| Formula | Case | Functional | Remark | ε(0/-1) − E_VBM, Si [eV] |
|---|---|---|---|---|
| a Si vacancy near the interface of ZrO2/SiO2 on Si(001) | 1.7 Å into the Si from interface 1, the upper (001) face of Si against SiO2, at a site bonded to 4 Si | r2SCAN | one site in one model; includes a wider rearrangement of the stack; the same calculation in HSE06 missed its lab check | 0.38 |